Calculated properties

[PBE0-D3(BJ) on r²SCAN+rVV10 geometries] non-crystalline SiCN hydrogenated to 39 at.% H (cell formula Si₃₆N₂₂C₂₈H₅₄), reaction Si-C + HBr → Si-Br + H-C of one molecule with one Si-C bond, Si–C 1.91 Å, one bond taken as typical, target Si linked to 1 N and 3 C, outgoing C linked to 4 Si at 99°/102°/108° to the bond (remark: the glass is a bond-switching model; the molecule splits at another bond first): calculated gap of the cell at Γ (in the product) = 5.23 eV
[PBE0-D3(BJ) on r²SCAN+rVV10 geometries] organosilicate glass (SiCOH) with CH3/Si = 2/3 (Si₂₇C₁₈O₄₅H₅₄ model), reaction Si-O + H2 → Si-H + H-O of one molecule with one Si-O bond, single typical site: bond length 1.64 Å, Si under attack with 3 O and 1 C neighbors, departing O with 2 Si neighbors and a bond angle of 138° (remark: the glass is a bond-switching model): calculated gap of the cell at Γ (before the molecule comes) = 7.97 eV, calculated gap of the cell at Γ (with the molecule beside it, before it reacts) = 8.02 eV, calculated gap of the cell at Γ (at the transition state) = 6.71 eV, calculated gap of the cell at Γ (in the product) = 8.03 eV
[PBE0-D3(BJ) on r²SCAN+rVV10 geometries] hydrogenated amorphous SiC with 42 atomic percent hydrogen (simulated as Si₄₀C₄₄H₆₀), reaction Si-Si + HCl → Si-Cl + H-Si of one molecule with one Si-Si bond, at a single typical bond 2.39 Å long, where the attacked atom has 1 Si–H, 2 Si–C and 1 Si–Si bonds and the leaving atom has 2 Si–C and 2 Si–Si, its back-bonds at 95°, 115° and 130° to the reacting bond (remark: the glass is a bond-switching model): calculated gap of the cell at Γ (before the molecule comes) = 4.35 eV, calculated gap of the cell at Γ (with the molecule beside it, before it reacts) = 4.38 eV, calculated gap of the cell at Γ (in the product) = 4.35 eV
[PBE0-D3(BJ) on r²SCAN+rVV10 geometries] organosilicate glass (SiCOH) with CH2 as a quarter of its bridges (modelled as Si32C16O48H32), reaction Si-C + HF → Si-F + H-C of one molecule with one Si-C bond, at one 1.86 Å bond picked for a low transition state, with the attacked Si bonded to 2 O and 2 C, and the leaving C to 2 H and 2 Si at angles of 105°, 106° and 126° to the bond (remark: the glass is a bond-switching model): calculated gap of the cell at Γ (before the molecule comes) = 7.17 eV, calculated gap of the cell at Γ (with the molecule beside it, before it reacts) = 7.33 eV, calculated gap of the cell at Γ (at the transition state) = 7.35 eV, calculated gap of the cell at Γ (in the product) = 7.17 eV